Calculations on COH adsorbed on the Al/Cu-terminated (101) surface of θ-CuAl2 with rev-vdW-DF2 yield a shortest interfacial C–Al bond, adsorbate C to surface Al of 1.98 Å, a shortest interfacial O–Al bond, adsorbate O to surface Al of 1.98 Å, a C-O bond length of the adsorbed species of 1.52 Å and an O-H bond length of the adsorbed species of 1.00 Å.
With rev-vdW-DF2, we obtain for CH3N(CH3)CH2CHNCH adsorbed on Al-terminated NiAl(100) a shortest interfacial C–Al bond, adsorbate C to surface Al of 2.01 Å, a shortest interfacial N–Al bond, adsorbate N to surface Al of 1.92 Å, a max. C-N bond length (adsorbate) of 1.51 Å and a carbon–carbon bond length in the adsorbate of 1.52 Å.
Calculations on adsorbed CH3 on the aluminum-terminated (100) surface of RuAl already bearing 1.9 PF3 per square nanometer (slab area 1.07 × 10⁻¹⁴ cm² per cell) with rev-vdW-DF2 yield a shortest interfacial C–Al bond, adsorbate C to surface Al of 1.99 Å and a C-H bond length of the adsorbed species of 1.10 Å.
Calculations on CHC on Al-terminated Ni2Al3(10-11) with rev-vdW-DF2 yield a shortest interfacial C–Al bond, adsorbate C to surface Al of 1.93 Å, a carbon–carbon bond length in the adsorbate of 1.40 Å and a C-H bond length of the adsorbed species of 1.10 Å.